{"compound": "K3Nb2O8Sc", "space_group": "P-3m1", "method": "r2SCAN", "energy offset between the first and second valence bands [eV]": 0.01}
{"compound": "AuKS2", "space_group": "P4/mbm", "method": "r2SCAN+rVV10", "energy offset between the first and second valence bands [eV]": 0.59}
{"compound": "CdGaO5Ta", "space_group": "C2/c", "method": "r2SCAN", "energy offset between the first and second valence bands [eV]": 0.03}
{"compound": "C13H13N3O2S", "space_group": "P-1", "method": "r2SCAN+rVV10", "energy offset between the first and second valence bands [eV]": 0.05}